Simulation summary

Task: estimate the harmonic transition-state theory on RPBE//rev-vdW-DF2 result for H abstraction from adsorbed cyclopentadiene by the Rh(211) surface to form Cp(ads) and H(ads).
Answer: base-10 logarithm of the forward reaction rate constant in s⁻¹ at 200 °C 6.4, base-10 logarithm of the forward reaction rate constant in s⁻¹ at 300 °C 7.5, base-10 logarithm of the forward reaction rate constant in s⁻¹ at 400 °C 8.4, log10 of the site-normalized backward rate constant in s⁻¹ at unit coverages, 300 °C 5.0 and log10 γ at 300 °C, γ = reaction probability per gas-surface collision 0.0

Q: What does harmonic transition-state theory on optB88-vdW//rev-vdW-DF2 give for the reaction MoCpN* → MoN* + (Cp)* on Mo(110) (remark: the same calculation in rev-vdW-DF2 missed its lab check on barriers)?
A: The base-10 logarithm of the forward reaction rate constant in s⁻¹ at 200 °C is 3.5, the base-10 logarithm of the forward reaction rate constant in s⁻¹ at 300 °C is 5.1, the base-10 logarithm of the forward reaction rate constant in s⁻¹ at 400 °C is 6.3 and the log10 of the site-normalized backward rate constant in s⁻¹ at unit coverages, 300 °C is 7.9.

Task: estimate the harmonic transition-state theory on RPBE//rev-vdW-DF2 result for *SiSiSi → *Si₂ + *Si over Ru(0001) (remark: an adsorbate's atoms are at most weakly bonded to each other).
Answer: base-10 logarithm of the forward reaction rate constant in s⁻¹ at 200 °C 10.2, base-10 logarithm of the forward reaction rate constant in s⁻¹ at 300 °C 10.6, base-10 logarithm of the forward reaction rate constant in s⁻¹ at 400 °C 10.8 and log10 of the site-normalized backward rate constant in s⁻¹ at unit coverages, 300 °C 10.9

Q: What does harmonic transition-state theory on optB88-vdW//rev-vdW-DF2 give for CH₃CHO* + O* -> CH₃CO* + OH* on W (110) (remark: the same calculation in rev-vdW-DF2 missed its lab check on barriers)?
A: The common logarithm of the rate constant of the forward reaction in s⁻¹ per site, at 200 °C and unit coverages is -3.0, the common logarithm of the rate constant of the forward reaction in s⁻¹ per site, at 300 °C and unit coverages is -0.1, the common logarithm of the rate constant of the forward reaction in s⁻¹ per site, at 400 °C and unit coverages is 1.9 and the log10 of the site-normalized backward rate constant in s⁻¹ at unit coverages, 300 °C is 4.9.